DFT results

crystal	space group	system	experiment	theory	remark	result
Pd₃In₂As	Cmc2₁, no. 36	(100) surface plane, slab thickness = 5.8 Å	-	DFT (PBEsol)	-	calculated energy gap 0.0 eV
ε-Ti₂N	P4₂/mnm, no. 136	vanadium substitutional on Ti, doped with 25% vanadium	-	DFT (LDA)	doubtful: the average over energy may be far from the value at the Fermi level itself, and can even change the other way	electronic density of states near the Fermi level (within about 0.4 eV) 0.597 states/eV per atom
SiSn	I-4m2, no. 119	Ga_Sn (next to 4 Sn), site fraction 1/25	-	hybrid DFT (HSE06)	-	electronic density of states near the Fermi level (within about 0.4 eV) 0.098 states/eV per atom
WVO₄	I4₁md, no. 109	-	-	hybrid DFT (HSE06)	-	bulk elastic modulus 271 GPa
Ti4RhCo	P4/mmm	neutral Co-on-Ti antisite (next to 4 Co, 1 Rh and 9 Ti), 24-atom cell	-	DFT (PBEsol)	-	mean radial displacement of the defect's first coordination shell (positive outward) -0.023 Å; maximum host-atom displacement Δr_max 0.162 Å
CsRb2TcO4	I-42m	-	-	hybrid DFT (HSE06)	-	density 4.346 g/cm3; mean NN distance 2.206 Å; a-axis lattice constant 6.611 Å; c 8.143 Å; Cs–neighbour distance averaged over the 4 closest atoms 3.058 Å; Rb–neighbour distance averaged over the 4 closest atoms 2.805 Å
CaBiSe2Br	C2/m	-	-	r2SCAN+D3(BJ)	-	calculated energy gap 1.9 eV
orthorhombic Pt₃Si	-	(100) surface plane, slab thickness = 13.8 Å	-	HSEsol	-	calculated energy gap 0.0 eV
ZrCoGe	P4/nmm	(100) surface, 9.5 Å film	-	MS0	-	calculated energy gap 0.0 eV
Ba3Rh	Cmcm	-	-	DFT (PBEsol)	-	electronic density of states near the Fermi level (within about 0.2 eV) 0.924 states/eV per atom
Cd₄SSe₃	Pmm2, no. 25	P_S, site fraction 1/4	-	DFT (r2SCAN)	-	a-axis lattice constant 4.296 Å; unit cell dimension b 8.581 Å; c 6.059 Å; mean distance between the dopant and its 4 nearest neighbours 2.504 Å; atomic volume change ΔΩ/Ω_0 -0.042 %
CaTeO4	P2/c	Sb substituting for Ca, 1 in 8	-	DFT (r2SCAN)	doubtful: two programs disagree under PBEsol	energy of substitution 6.5 eV
La₂AgSi	P2₁/m, no. 11	neutral V_Ag, 32-atom supercell, referenced to the pure elements	-	r2SCAN+SOC	doubtful: it includes the strain energy of another functional's geometry	formation energy E_f 0.8 eV
AuAg₈	-	film, in (110) orientation,, approximately 12 Å thick, {100} in cubic notation, with copper replacing the outermost silver	-	hybrid DFT (HSE06)	-	electronic density of states near the Fermi level (within about 0.2 eV) 0.255 states/eV per atom
ScSe₂	P-1, no. 2	-	-	HISS+SOC	-	calculated energy gap 2.1 eV
BeZnTe2	Pna21	(010) surface, 8.2 Å film	-	PBEsol+U	-	IP 5.5 eV
SrHOI	C2/m, no. 12	Rb_Sr, site fraction 1/8	-	TM	doubtful	net spin magnetic moment per cell 0.331 μB; largest atomic spin magnetic moment 0.085 μB
Cs2NbClI5	I4mm	-	-	DFT (r2SCAN)	-	a-axis lattice constant 8.274 Å; c 11.25 Å
Hf3Mn2Pd	P4/mmm	(110) surface, 9.0 Å film	-	DFT (r2SCAN)	-	work function Φ 4.1 eV
Li2PtBr6	P-31m	sheet, 3 layers	-	HSE12s	-	calculated minimum direct band gap 3.037 eV
tetragonal rutile VO₂	-	(110) surface plane, slab thickness = 6.4 Å	bulk VO2 (monoclinic M1, P21/c): band gap = 0.7 eV (approximate, insulating phase below 68 C)	hybrid DFT (HSE06)	doubtful	calculated energy gap 1.9 eV
Pt₂PdSn₆	P-3m1, no. 164	(10-10) surface plane, slab thickness = 11.8 Å	-	PET-OMat-S (machine-learned potential)	-	E_surf 0.6 J/m^2
Cs5AuAs2	R-3m	(11-20) surface, 15.3 Å film	-	DFT (r2SCAN)	-	IP 1.9 eV
Sc₃Hf₂Ti₃N₈	C2/m, no. 12	-	-	DFT (r2SCAN)	-	volume 11 Å3/atom